First-principles data

orthorhombic MgSeO3 in Pnma, #62 by HSE06 → theoretical direct band gap 5.93 eV